## Ca2BiF in P21/c, (001) surface, 6.9 Å film
vdW-DF3-opt1 results
ionization potential: 3.63 eV

## Y2Sc5InN8 in P4/mmm, neutral missing nitrogen atom (v_N) (next to 1 In, 4 Sc and 1 Y), 32-atom supercell, referenced to the pure elements
PET-OMat-S+D3(BJ) (machine-learned potential) results
formation energy: 3.02 eV

## Cu4ZnHgGe2Se6Te2 in Amm2
HSE06 hybrid DFT results
computed band gap: 0.29 eV

## beryllium selenide, sheet
HSE06 hybrid DFT results
computed widest gap near the Fermi level: 3.975 eV
computed gap between filled and empty levels: 3.975 eV

## YCo4Sn2Ge4(001) surface in I-42m, d_slab = 4.2 Å
r2SCAN meta-GGA results
work function: 4.92 eV

## Sc4ZrZn in P4/mmm, substitutional gold impurity at the zinc site (Au_Zn), 1 in every 4 substituted
BEEF-vdW results
density of states within about 0.4 eV of the Fermi level: 1.426 states/eV per atom

## RuCoGaGe(110) surface in F-43m, d_slab = 4.2 Å
r2SCAN+rVV10 results
surface energy: 1.56 J/m2

## FeNi6 in R-3, (10-11) surface, 8.2 Å film
PBEsol+DMFT results
largest lasting moment of a d shell in the paramagnet: 2.594 μB
largest instantaneous moment of a d shell: 2.788 μB

## Cd2SeTe in Cm, (010) surface, 11.1 Å film
HSE06 hybrid DFT results
ionization potential: 5.95 eV

## Ba3Ti2S7 in I4/mmm, substitutional chlorine impurity at the sulfur site (Cl_S) (site 3 of 3), 1 in every 14 substituted
DFT (PBEsol) results
density of states within about 0.4 eV of the Fermi level: 0.253 states/eV per atom

## Zr2RhCo in Cmcm
DFT (PBEsol) results
volume: 16.8 Å³/atom

## Co6Pd in P-3m1, substitutional platinum impurity at the cobalt site (Pt_Co) (site 2 of 6), 8.33% Pt-doped
PBEsol+DMFT results
largest lasting moment of a d shell in the paramagnet: 1.531 μB
largest instantaneous moment of a d shell: 1.891 μB

## Ag3I2ClBr6 in C2/m
r2SCAN meta-GGA results
formation energy: -0.37 eV/atom

## TaNb2W5 in I4/mmm, substitutional molybdenum impurity at the tantalum site (Mo_Ta), 1 in every 4 substituted
HSE06 hybrid DFT results
substitution energy: 0.00 eV

## Tl2ReCl6 in Fm-3m, substitutional oxygen impurity at the chlorine site (O_Cl), 1 in every 24 substituted
DD-r2SCANH results
remark: not the ground state; doubtful
computed widest gap near the Fermi level: 2.705 eV
computed gap between filled and empty levels: 2.705 eV
net spin moment of the cell: 4.986 μB
largest spin moment on one atom: 2.674 μB

## Sr6IrPt in P-31c, neutral strontium-on-platinum antisite (Sr_Pt), supercell of 32 atoms
DFT (PBEsol) results
density of states within about 0.4 eV of the Fermi level: 0.667 states/eV per atom